- 2H-tungsten disulfide in P63/mmc, no. 194, nitrogen interstitial: G0W0 from r²SCAN + r²SCAN+rVV10 relaxation energies (remark: a lower state may be missing; not converged with the cell's size; not checked against measurements) (0/−) acceptor level above the valence band 0.75 eV
- c-silicon, ruthenium interstitial, ground-state configuration in each charge state: r2SCAN (remark: the spin is unsure; one charge would lose its carrier to a band) (+/0) donor level above the valence band -0.05 eV, rate of change with pressure of ET − EV for the (+1/0) level 0 meV/GPa, pressure coefficient of EC − ε(+1/0) -17 meV/GPa [expt.: Si (Fd-3m): defect level above the valence band 0.26 eV (for Ru, donor, interstitial (uncertain))]
- monoclinic hafnia in P21/c, no. 14, native oxygen interstitial, N↑ − N↓ equivalent to 1 μB at q = +1 and 0 μB at q = 0: DD-r²SCAN (+/0) donor level above the valence band 1.33 eV, (+/0) donor level below the conduction band 5.25 eV
- wurtzite zinc oxide, lithium-on-zinc substitution, N↑ − N↓ equivalent to 1 μB at q = 0 and 0 μB at q = -1: DD-r²SCAN (remark: this level is far from its measurements) (0/−) acceptor level above the valence band 0.65 eV, (0/−) acceptor level below the conduction band 2.70 eV [expt.: ZnO (P63mc): defect level above the valence band 0.8 eV (for Li, deep acceptor, Li on Zn site), defect level above the valence band 0.15 eV (for Li, acceptor, shallow state, EPR)]
- beta-silicon nitride, carbon interstitial, ground-state configuration in each charge state: r2SCAN (remark: not checked against measurements) (0/−) acceptor level above the valence band 1.83 eV, rate of change with pressure of ET − EV for the (0/-1) level -1 meV/GPa, pressure coefficient of EC − ε(0/-1) 16 meV/GPa
- tetragonal GeSi3 in P-4m2, no. 115, sodium-on-germanium substitution, ordered alloy: G0W0 from r²SCAN + r²SCAN relaxation energies (remark: a doubtful quasiparticle; not converged with the cell's size; not checked against measurements) (0/−) acceptor level above the valence band 0.86 eV
- monoclinic IGZO in P2/m, no. 10, lithium-on-zinc substitution, ordered-cation model, N↑ − N↓ equivalent to 2 μB at q = +1 and 1 μB at q = 0: DD-r²SCAN (+/0) donor level above the valence band 0.85 eV, (+/0) donor level below the conduction band 3.24 eV
- monoclinic zirconium dioxide, osmium-on-zirconium substitution, total magnetization (μB): 1 for q = -3, 0 for q = -4, metastable minimum for q = -3: r2SCAN (remark: one charge is never the lowest (negative U); this method missed its lab check) (3−/4−) transition level above the valence band 3.33 eV, (3−/4−) transition level below the conduction band 0.82 eV
- α-gallium nitride, germanium–hydrogen defect pair (Ge_Ga–H_i), total magnetization (μB): 0 for q = +2, 1 for q = +1, metastable minimum for q = +2: HISS (remark: one charge is never the lowest (negative U); the pair isn't bound at some charges; this method missed its lab check) (2+/+) double donor level above the valence band 2.73 eV, (2+/+) double donor level below the conduction band 1.33 eV
- monolayer phosphorene (free-standing) containing C_P: r²SCAN+rVV10 (remark: such values missed their lab check) (0/−) acceptor level above the valence band 0.76 eV, (0/−) acceptor level below the conduction band 0.27 eV, vacuum-referenced (0/-1) charge transition level -4.43 eV
- hydrogen atom replacing selenium in a free-standing 1T-ZrSe2 monolayer: r²SCAN+rVV10+SOC (remark: a shallow level, mostly set by the cell's size; depends on the cell's size; such values missed their lab check) (+/0) donor level above the valence band 0.53 eV, (+/0) donor level below the conduction band 0.16 eV, vacuum-referenced (+1/0) charge transition level -5.30 eV
- cubic SrTiO3 in Pm-3m, interstitial Co: r²SCAN with HSE06 band edges (remark: a lower state may be missing; less sure for a partly filled d or f shell; the host's gap is unsure) (4+/3+) transition level above the valence band 0.87 eV, (4+/3+) transition level below the conduction band 2.46 eV, (3+/2+) triple donor level above the valence band 1.44 eV, (3+/2+) triple donor level below the conduction band 1.89 eV, (2+/+) double donor level above the valence band 2.66 eV, (2+/+) double donor level below the conduction band 0.67 eV
- O on Se's site beside a vacancy of Se in the same plane in free-standing monolayer 2H-WSe2: r²SCAN+rVV10 (remark: such values missed their lab check) (0/−) acceptor level above the valence band 1.48 eV, (0/−) acceptor level below the conduction band 0.22 eV, vacuum-referenced (0/-1) charge transition level -3.86 eV
- 3C-SiC in F-43m, Cd on Si's site: r²SCAN with HSE06 band edges (0/−) acceptor level above the valence band 1.26 eV, (0/−) acceptor level below the conduction band 0.97 eV, (−/2−) double acceptor level above the valence band 1.70 eV, (−/2−) double acceptor level below the conduction band 0.52 eV
- ZrNCl (β form, freestanding monolayer) with N in place of one Cl atom: r²SCAN+rVV10+SOC (remark: such values missed their lab check) (0/2−) transition level above the valence band 1.54 eV, (0/2−) transition level below the conduction band 0.65 eV, vacuum-referenced (0/-2) charge transition level -5.40 eV
- isolated Cu atom dissolved in compacted a-SiO2, cell average, taking the minimum-energy configuration from each cell: PBEsol on r²SCAN geometries (remark: not checked against measurements; the glass is a bond-switching model) (2+/+) double donor level above the valence band 0.11 eV, (+/−) transition level above the valence band 3.77 eV